First-principles data

With DD-PBE0 on HSE06 geometries, we obtain for a substitutional iron impurity at the silicon site (Fe<sub>Si</sub>) in 4H-carborundum (4H polytype, charge 0, spin 2, on the hexagonal site of Si, about Cs symmetry, nucleus: C with 3 Si at 1.87 to 1.90 Å and 1 Fe at 1.98 Å, 1.98 Å from the atom with the most spin, mean of 2 alike) an A<sub>iso</sub>(¹³C) of -3.88 MHz, a ¹³C anisotropic hyperfine parameter b (A∥ = a + 2b) of -2.52 MHz and a net spin within the atom's Voronoi cell of -0.042 electrons. Calculations on an interstitial hydrogen atom (H<sub>i</sub>) in diamond (carbon) (charge 0, spin 1/2, about D3d symmetry, nucleus: C with 1 H at 1.13 Å and 3 C at 1.48 to 1.49 Å, with the most spin, mean of 2 alike) with r²SCAN on HSE06 geometries (remark: in a test radical the isotropic part was over 25% off the all-electron value) yield an A<sub>iso</sub>(¹³C) of 146 MHz and a ¹³C anisotropic hyperfine parameter b (A∥ = a + 2b) of 53.0 MHz. With r²SCAN on HSE06 geometries, we obtain for the carbon-carbon pair (C<sub>Si</sub>–C<sub>i</sub>) in c-elemental silicon (charge -1, spin 1/2, about C2v symmetry, nucleus: C with 1 C at 1.44 Å and 2 Si at 1.89 Å, part of the defect and with the most spin) (remark: in a test radical the isotropic part was over 25% off the all-electron value) an A<sub>iso</sub>(¹³C) of 119 MHz and a ¹³C anisotropic hyperfine parameter b (A∥ = a + 2b) of 55.9 MHz. With r²SCAN on HSE06 geometries, we obtain for a substitutional carbon impurity at the oxygen site (C<sub>O</sub>) in low quartz (silicon dioxide) (charge -1, spin 1/2, about C1 symmetry, nucleus: C with 2 Si at 1.74 Å, part of the defect and with the most spin) (remark: in a test radical the isotropic part was over 25% off the all-electron value) an A<sub>iso</sub>(¹³C) of 105 MHz and a ¹³C anisotropic hyperfine parameter b (A∥ = a + 2b) of 65.0 MHz. Calculations on C on O's site in HfO2 [Pca21] (charge -1, spin 1/2, on the O site with 4 Hf at a mean 2.18 Å, about C1 symmetry, nucleus: C with 4 Hf at 2.13 to 2.21 Å, part of the defect and with the most spin) with DD-PBE0 on HSE06 geometries (remark: the electron may be partly the host's own) yield an A<sub>iso</sub>(¹³C) of 28.9 MHz, a ¹³C anisotropic hyperfine parameter b (A∥ = a + 2b) of 58.8 MHz and a net spin within the atom's Voronoi cell of 0.668 electrons. Calculations on C on N's site next to a vacancy of N in wurtzite AlN [P63mc] (charge +1, spin 1/2, about Cs symmetry, nucleus: C with 4 Al at 1.85 to 1.99 Å, part of the defect, 4.44 Å from the atom with the most spin) with DFT-HSE06 yield an A<sub>iso</sub>(¹³C) of 19.1 MHz, a ¹³C anisotropic hyperfine parameter b (A∥ = a + 2b) of 11.4 MHz, a net spin within the atom's Voronoi cell of 0.116 electrons, an integrated s spin density inside the atomic PAW sphere of 0.005 electrons and a site-projected net spin of p character (PAW sphere) of 0.065 electrons.